First-principles data

Task: estimate the DFT (LDA) result for the Zr-Co compound ZrCo₅ (Cmmm) (remark: doubtful: it includes the strain energy of another functional's geometry).
Answer: energy relative to the F-43m structure 34.21 meV/atom